Calculated properties

zinc oxide (ZnO), substitutional N on the O site adjacent to substitutional N on the O site, charge -1, spin 1/2, about Cs symmetry, nucleus: Zn with 2 N at 1.95 to 1.96 Å and 2 O at 2.01 Å, 1.95 Å from the atom with the most spin / r2SCAN on HSE06 geometries (remark: the isotropic part lacks core polarization) / isotropic hyperfine coupling constant of ⁶⁷Zn -77.1 MHz / ⁶⁷Zn dipolar hyperfine coupling T (A∥ = a_iso + 2T) 9.85 MHz